Compound & Symmetry & System & Method & Remark & Result \\
\hline
monoclinic HfO$_2$ & - & Ti substitutional on Hf, charge -2, spin 1, about C1 symmetry, nucleus: O with 2 Hf at 1.97 to 2.04 Å and 1 Ti at 2.14 Å, 2.14 Å from the atom with the most spin & HSE & - & ¹⁷O A-tensor eigenvalue of smallest magnitude 2.21 MHz; ¹⁷O HFC principal value A$_{ii}$ (second largest in magnitude) 3.38 MHz; largest-magnitude principal value of the ¹⁷O hyperfine tensor 4.17 MHz; core-polarization contribution to the ¹⁷O isotropic hyperfine coupling constant 0.14 MHz \\
aqueous conversion of [Pb(NH2OH)(H2O)5]²⁺ (distorted pentagonal pyramidal, singlet, ligand bound by 1 O on N, protonated at amine N) to [Pb(NH2OH)(H2O)3]²⁺ (seesaw, singlet, ligand bound by 1 O on N, protonated at amine N) & - & balanced by liquid water; ligand, in any protonation state: hydroxylamine & r2SCAN-D4/SMD//B3LYP-D4 with no outer waters & not checked against measurements & standard free energy change ΔG° at 25 °C -6.7 kJ mol⁻¹ \\
amorphous InGaZnO4 of low density (4.75 g/cm³) & - & Ga atom (bonded to 4 O; 3.14 Å from the defect) at interstitial H (charge -1; as a hydroxyl; nearest metals Zn at 2.6 Å, Zn at 2.6 Å, In at 2.7 Å, Ga at 2.8 Å and Ga at 3.1 Å) & HSE06 on r2SCAN geometries & such values missed their lab check; a learned potential made the glass; metals trap two of the electrons, and in HSE06 such forms are almost never as stable as charge +1 & NQCC C_Q for Ga-71 -16.3 MHz \\
interstitial O$_2$ in a-InGaZnO with In:Ga:Zn = 1:3:6 & - & charge -1, as a superoxide ion, with O bonded to Ga at 2.17 Å, Ga at 2.29 Å, and O bonded to Zn at 2.01 Å & r²SCAN & a learned potential made the glass & oxygen–oxygen bond length 1.327 Å; highest harmonic vibrational frequency of the defect atoms (host fixed) 1156 cm^-1; average partial charge of that oxygen from Bader analysis -0.42 e \\
ZrF$_4$ bulk phase & C2/c & etch reaction ZrF4(s) + HCl(g) → ZrF3Cl(g) + HF(g) & RPBE//r2SCAN+rVV10 & only r2SCAN+rVV10 has a lab check's verdict & overall ΔE per removed atom 0.61 eV \\
loss of one H atom from adsorbed CH$_3$NH to the surface, forming CH$_3$N* and H*, on Si-terminated WSi$_2$(112) in the tetragonal phase & - & - & optB88-vdW//rev-vdW-DF2 & not checked against measurements & ΔE$_r$ (each adsorbed species calculated separately) -0.16 eV \\
gaseous Ga(OMe)2 & - & name: dimethoxogallium & binary-encounter-Bethe (BEB) theory on Hartree-Fock orbitals with an ωB97M-V threshold & not checked against measurements & total electron-impact ionization cross section at 70 eV 11.2 Å²; total electron-impact ionization cross section at 100 eV 11.3 Å²; total electron-impact ionization cross section at 200 eV 9.47 Å²; total electron-impact ionization cross section at 500 eV 5.93 Å²; total electron-impact ionization cross section at 1000 eV 3.72 Å² \\
Te-substituted Pca2₁ HfO$_2$, 3.12% of cation sites & - & zero stress, one Hf$_{31}$TeO$_{64}$ special quasirandom structure (SQS) & HSE06 on r2SCAN+rVV10 geometries & not checked against measurements & calculated E$_{gap}$ (counting any defect levels) 4.9 eV \\
pristine TiN(100) & - & C atom (bonded to H and 2 C; one of 2 alike) of intact adsorbed CoCp(CO)2, at a coverage of 0.86/nm² & RPBE ΔSCF on r2SCAN+rVV10 geometries & not checked against measurements; partly dissociated, with a bond stretched by over 18% & core-level C 1s binding-energy shift (relative to C bonded to H, 2 C and Co in gaseous CoCp(CO)2, after adding the adsorbate-free surface's work function) -4.21 eV \\
free-standing ZrO$_2$ slab (parent phase: tetragonal P42/nmc, orientation: (112), cation layers: 7) & - & indexing cell: 3.6 × 3.6 × 5.2 Å, adsorbates: none & one-shot HSE06 on r2SCAN+rVV10 orbitals and geometries & not checked against measurements; the k-mesh can miss a band edge & ionisation energy I (mean of top and bottom faces) 7.03 eV; E$_{vac}$ − E$_{CBM}$ averaged over both faces 2.13 eV; calculated E$_{gap}$ (counting any surface states) 4.9 eV \\
a-SiO$_2$ (4.1 OH/nm²) & - & bis(ethylcyclopentadienyl)ruthenium adsorbed on a full inhibitor layer of acetic acid (bound by AcOH + OH* → C2H3O2* + H2O; 3.4 per nm²), less one molecule per cell,, 1.45 nm² supercell & r2SCAN+rVV10 & not checked against measurements; one patch of a glass that a learned potential made; the slab has a lower form & molecular adsorption energy (negative if bound) -0.76 eV \\
cubic GaAs & - & S substitutional on As, charge state +1, free-carrier scattering neglected, defect concentration 1 × 10²⁰ cm⁻³ & r2SCAN + T-matrix and Boltzmann transport & this method missed its lab check on dopants that give free carriers; the defect's scattering is probably a little low & average phonon-defect scattering rate at 0.5 THz 0.0059 ns⁻¹; average phonon-defect scattering rate at 1 THz 0.11 ns⁻¹; average phonon-defect scattering rate at 1.5 THz 0.80 ns⁻¹; average phonon-defect scattering rate at 2 THz 5.7 ns⁻¹; average phonon-defect scattering rate at 3 THz 11 ns⁻¹; average phonon-defect scattering rate at 4 THz 7.0 ns⁻¹ \\
gaseous BF2Br⁻ & - & doublet, anion of: bromodifluoroborane & ωB97X-D3(BJ) & the ion is at best metastable & distance from central B to ligand F 1.380 Å; B–Br interatomic distance 2.149 Å; ∠Br–B–F 109 °; bond angle ∠(F–B–F) 112 ° \\
Ir on Pd's site in free-standing monolayer PdSe2 (pentagonal) & - & - & dielectric-dependent range-separated hybrid r2SCAN & - & lowest-energy charge state for a mid-gap Fermi level 0.00 e; largest stable q (signed) 1 e; lowest accessible stable charge state q -1 e \\
reaction FeCl(CO)$_2$(g) + e⁻ → Fe(CO)$_2$⁻(g) + Cl(g) & - & - & PBE0-D3(BJ)//ωB97X-D3(BJ) & not checked against measurements; a ground state's spin is unsure & thermodynamic threshold (T = 0 K) 3.20 eV \\
interstitial O in amorphous In-Ga oxide (In:Ga = 3:1) & - & at a site where it rests at charge 0 as a peroxide ion, with O bonded to In at 2.09 Å, In at 2.23 Å, and O bonded to In at 2.20 Å, In at 2.22 Å, Fermi level at the conduction band minimum, against ½O2 & HISS & a learned potential made the glass; not checked against measurements, and a related check on crystals missed; one site in one model & defect formation energy E^f[X^q] for q = 0 0.81 eV; defect formation energy E^f[X^q] for q = -2 -1.08 eV \\
amorphous In-Ga-Zn oxide (In:Ga:Zn = 2:3:1) & - & Zn atom (neighbours O at 1.93, 2.02, 2.04, 2.05 and 2.28 Å; nearest metal Ga at 2.67 Å; 5.21 Å from the defect) at an O vacancy holding one H (charge 0; as H on metal; the missing O was bonded to 1 In, 1 Ga and 1 Zn; nearest metals In at 1.9 Å, Zn at 2.1 Å, Ga at 2.3 Å, In at 3.3 Å and In at 3.4 Å) & r²SCAN & a learned potential made the glass; it may ionize in a larger cell; this form is never the stable one in HSE06 & s-orbital spin population in the atom's PAW sphere 0.003 electrons; p-electron spin moment of the atom within its PAW sphere 0.003 electrons; d-orbital spin population in the atom's PAW sphere 0.001 electrons \\
gaseous InH2(NEtMe)⁻ & - & doublet, anion of: (ethylmethylamido)dihydridoindium & ωB97X-D3(BJ) & - & distance from central In to ligand H 1.785 Å; In–N interatomic distance 2.146 Å; bond angle ∠(H–In–H) 113 °; smallest H–In–N valence angle 103 °; largest H–In–N bond angle 110 ° \\
O-covered Mo(110) (0.50 ML, threefold sites, 2×1) & - & O atom (bonded to C, and to 2 Mo of the surface) of intact adsorbed acetylacetone (enol), at a coverage of 0.89/nm² & RPBE ΔSCF on r2SCAN+rVV10 geometries & not checked against measurements; at best metastable, as a reacted form is lower & core-level O 1s binding-energy shift (relative to O bonded to C in gaseous Hacac, after adding the adsorbate-free surface's work function) -0.24 eV \\
Si-terminated C54 TiSi2(011) with a flat, clean surface & - & cut with its top layer 0.96 Å above the next (Ti) layer, primitive surface cell, with a the shortest axis and c the longest & PBEsol + Boltzmann transport & the same calculation in r2SCAN missed its lab check on pure metals & complement of the specularity parameter, 1 - p (0 for specular scattering) 0.333; resistivity size-effect coefficient per surface, Δρ × t, thick-film limit, average over current directions 8.08 μΩ cm nm; one surface's contribution to (ρ − ρ$_0$)d in a thick film with current along [100] 5.37 μΩ cm nm; one surface's contribution to (ρ − ρ$_0$)d in a thick film with current along [01-1] 10.78 μΩ cm nm; pre-relaxation diffuseness 1 - p of electron scattering (0 if perfectly specular) 0.296; (ρ$_{film}$ − ρ$_0$)·t/2 for a thick film with two identical, totally diffuse surfaces 24.25 μΩ cm nm \\
an isolated pair of neutral P and Y atoms & - & lowest electronic state found, head-on collision, by centre-of-mass energy & scalar-relativistic PBE0 & not checked against measurements & internuclear separation at closest approach for E = 1000 eV 0.524 Å; internuclear separation at closest approach for E = 3000 eV 0.3486 Å \\
gaseous GeF4(NHMe2) & - & name: (dimethylamine)tetrafluorogermanium & ωB97M-V//ωB97X-D3(BJ) & - & proportion of Ge 4s character in the extra electron's orbital at the fragmented anion geometry 38 %; proportion of F 2p character in the extra electron's orbital at the fragmented anion geometry 35 %; proportion of Ge 4p character in the extra electron's orbital at the fragmented anion geometry 21 %; portion of the attached electron's MO in the fragmented anion not spanned by the occupied free-atom shells 5 %; r.m.s. radius of the captured electron's orbital in the anion after dissociation 1.7 Å \\
CHNH* → HCN* + H* step on the Si-terminated IrSi(011) slab (axes b < a < c) & - & - & optB88-vdW//rev-vdW-DF2 & not checked against measurements & ΔE$_r$ (each adsorbed species calculated separately) 0.78 eV \\
NH$_2$ adsorbed on a (0001) ruthenium surface already carrying 1.9 acetylacetonate groups per square nanometer & - & 1.59 nm² cell, acac: acetylacetonate & rev-vdW-DF2 & - & net Bader charge of the adsorbate -0.30 e; ΔWF on adsorption -0.07 eV; highest harmonic vibrational frequency of the adsorbate 3414 cm^-1 \\